DFT results

formula	space group	system	functional	remark	engineering strain at the peak of the tensile stress–strain curve [%]
SiO2	P42/mnm	rutile-type structure, in tension along [100], other stresses relaxed	DFT-PBEsol	not checked against measurements; in r2SCAN an instability sets in before the peak	20
W	Pm-3n	A15 structure, in tension along [100], other stresses relaxed	DFT-PBEsol	not checked against measurements; in r2SCAN an instability sets in before the peak	30
MoP	P-6m2	WC-type structure, in tension along [0001], other stresses relaxed	DFT (r2SCAN)	not checked against measurements; in r2SCAN an instability sets in before the peak	37.5
HfB₂	P6/mmm, hexagonal	AlB₂-type phase, stretched in the [0001] direction under uniaxial stress conditions	RPBE	not checked against measurements	32.5
GaS	P63/mmc	β-GaS-type structure, in tension along [0001], other stresses relaxed	optB88-vdW	not checked against measurements	8.8
SiC	F-43m	in tension along [210], other stresses relaxed	DFT-PBEsol	not checked against measurements	30
MoSi₂	P6₂22, hexagonal	C40-type, [101̄0] tensile loading, transverse and shear stresses relaxed	DFT (r2SCAN)	not checked against measurements; treated as a metal, though r2SCAN gives it a small gap	13.9
Al₃Sc	Pm3̄m, cubic	L1_2 structure, uniaxial tension along [221], all other stress components relaxed	RPBE	not checked against measurements	17.5